Calculated properties

Calculations on H2 adsorbed on Ir(111) precovered with 2.5 (MeCp) per nm² (1.61 nm² cell) with rev-vdW-DF2 yield a H-H bond length within the adsorbate of 0.75 Å.
With rev-vdW-DF2, we obtain for H2 on Rh(111) with 7.0 preadsorbed Cl atoms per nm² (A = 1.01 nm²) a H-H bond length within the adsorbate of 0.75 Å.
Calculations on H2 adsorbed on Al-terminated θ-CuAl2(001) with rev-vdW-DF2 yield a H-H bond length within the adsorbate of 0.75 Å.